First-principles data

Compound, Space group, Theory, Mixing enthalpy with respect to F-43m BP and F-43m BAs [meV per atom]
AsB2P, "P-4m2, No. 115", AM05, 15.02
AsB4P3, "P-43m, No. 215", RPA@r2SCAN, 17.29